Simulation summary

NbW2B4 (Immm, no. 71) | r²SCAN | crystallographic density D_x 12.14 g/cm3 | E_hull (compound itself excluded from the hull) 8 meV/atom | crystal binding energy relative to isolated atoms 7.27 eV atom⁻¹ | density of states at the Fermi level 0.30 per eV per atom
SrErZn4 (P6/mmm, no. 191) | r²SCAN | crystallographic density D_x 6.51 g/cm3 | E_hull (compound itself excluded from the hull) -33 meV/atom | density of states at the Fermi level 0.50 per eV per atom
NaCuTiS3 (Pnma) | r2SCAN+rVV10 | crystallographic density D_x 3.55 g/cm3 | E_hull (compound itself excluded from the hull) -30 meV/atom | crystal binding energy relative to isolated atoms 4.49 eV atom⁻¹
ZrTi2N (P63/mmc, no. 194) | r²SCAN | crystallographic density D_x 5.56 g/cm3 | E_hull (compound itself excluded from the hull) 113 meV/atom | crystal binding energy relative to isolated atoms 5.96 eV atom⁻¹ | density of states at the Fermi level 1.06 per eV per atom
Ga3Se (R-3m) | r2SCAN+rVV10 | crystallographic density D_x 6.11 g/cm3 | E_hull (compound itself excluded from the hull) 203 meV/atom | crystal binding energy relative to isolated atoms 3.08 eV atom⁻¹ | density of states at the Fermi level 0.32 per eV per atom
ScGeTe3 (P21/m, no. 11) | r2SCAN+rVV10 | crystallographic density D_x 5.60 g/cm3 | E_hull (compound itself excluded from the hull) 72 meV/atom | crystal binding energy relative to isolated atoms 3.83 eV atom⁻¹ | density of states at the Fermi level 0.37 per eV per atom
CuTa2O6 (P42/mnm) | r²SCAN | crystallographic density D_x 8.47 g/cm3 | E_hull (compound itself excluded from the hull) 43 meV/atom | crystal binding energy relative to isolated atoms 6.63 eV atom⁻¹
Ba3B2N4 (P212121) | r²SCAN | crystallographic density D_x 4.66 g/cm3 | E_hull (compound itself excluded from the hull) -135 meV/atom | crystal binding energy relative to isolated atoms 5.41 eV atom⁻¹
PrMgGa3 (Cmcm, no. 63) | r²SCAN | crystallographic density D_x 5.69 g/cm3 | E_hull (compound itself excluded from the hull) 5 meV/atom | density of states at the Fermi level 0.42 per eV per atom
BaTbCuO2(BO3) (P4bm) | r2SCAN+U | crystallographic density D_x 6.79 g/cm3 | E_hull (compound itself excluded from the hull) -11 meV/atom
CuBSeS (Cc, no. 9) | r²SCAN | crystallographic density D_x 4.99 g/cm3 | E_hull (compound itself excluded from the hull) 35 meV/atom | crystal binding energy relative to isolated atoms 4.20 eV atom⁻¹
ThTl3 (Pm-3m, no. 221) | r²SCAN | crystallographic density D_x 12.65 g/cm3 | E_hull (compound itself excluded from the hull) -59 meV/atom | crystal binding energy relative to isolated atoms 3.28 eV atom⁻¹ | density of states at the Fermi level 0.65 per eV per atom [lab value: density 13.11 g/cm³ (L12, 298 K, X-ray powder diffraction)]